{"compound": "Fm-3m Ca(111) on I4/mcm CuAl2(101), fit 2", "method": "r2SCAN+rVV10", "work of interfacial separation [J/m2]": 1.92, "d_min (film–substrate) [Å]": 2.83, "work function of Ca minus that of CuAl2 [eV]": -1.57}
{"compound": "tetragonal GeO2 (110)/cubic CdS (110) junction", "method": "r2SCAN+rVV10", "work of interfacial separation [J/m2]": 0.412, "d_min (film–substrate) [Å]": 2.36, "interface dipole potential [eV]": 0.375}
{"compound": "Fm-3m TiN(100) on P63/mmc WB2(10-12)", "method": "r2SCAN+rVV10", "work of interfacial separation [J/m2]": 2.63, "d_min (film–substrate) [Å]": 2.07, "work function of TiN minus that of WB2 [eV]": -1.91}
{"compound": "Fm-3m MgSe(100) on Cmcm InPO4(011)", "method": "r2SCAN+rVV10", "work of interfacial separation [J/m2]": 1.17, "d_min (film–substrate) [Å]": 1.93, "interface dipole potential [eV]": -1.21}
{"compound": "Pnma BaCO3(100) on C2/c CaAl4O7(100)", "method": "r2SCAN+rVV10", "work of interfacial separation [J/m2]": 1.22, "d_min (film–substrate) [Å]": 1.94, "interface dipole potential [eV]": -0.696}
{"compound": "cubic BaS (100)/cubic KCl (100) junction, lattice match 2", "method": "r2SCAN+rVV10", "work of interfacial separation [J/m2]": 0.232, "d_min (film–substrate) [Å]": 3.56, "interface dipole potential [eV]": -0.0798}
{"compound": "Cu (001) on a WO3 (−101) substrate", "method": "r2SCAN+rVV10", "remark": "this method failed a lab check: a work of adhesion's change between two substrates", "work of separation (WoS) [J/m2]": 0.860, "work of adhesion (lesser of the work of separation and twice the metal surface energy) [J/m2]": 0.860, "equilibrium contact angle [°]": 125}
{"compound": "hexagonal Ti (0001)/rhombohedral PdCoO2 (0001) junction, lattice match 2", "method": "r2SCAN+rVV10", "work of interfacial separation [J/m2]": 6.50, "d_min (film–substrate) [Å]": 2.32, "work function of Ti minus that of PdCoO2 [eV]": 0.169}